DFT results

TiMnAs in P-62m, No. 189, two-up, one-down spin sequence by LDA -> near-E_F spin polarization 6.16 %, max. atomic spin moment m_s 1.053 Bohr magnetons, energy difference ΔE with respect to the FM-initialised solution -18.32 meV per Mn atom
LaCuSb2O7Cl in P4/mmm by r²SCAN -> near-E_F spin polarization -60.10 %, max. atomic spin moment m_s 0.696 Bohr magnetons
hexagonal Mn3Ge by r²SCAN (remark: doubtful) -> near-E_F spin polarization -30.18 %
Zr2CoAs2 in P63/mmc, No. 194 by MS-PBEl (remark: doubtful) -> near-E_F spin polarization -36.79 %
Cu3BiO4 in P63/mmc, No. 194 by r2SCAN+D3(BJ) (remark: doubtful) -> near-E_F spin polarization -72.69 %
RuCo2GeSi2 in Amm2, No. 38, uniaxial strain ∥ [001]: +2% by GGA-PBEsol -> near-E_F spin polarization -32.83 %, max. atomic spin moment m_s 0.665 Bohr magnetons, strain energy E_s 2.221 meV per atom, axial stress under uniaxial loading (tensile positive) 3.236 GPa
AgMnSe2 in R3m, No. 160 by GGA-PBEsol (remark: doubtful) -> near-E_F spin polarization 21.71 %
RbReF6 in R-3m, No. 166 by optB86b-vdW -> near-E_F spin polarization 100 %, max. atomic spin moment m_s 1.597 Bohr magnetons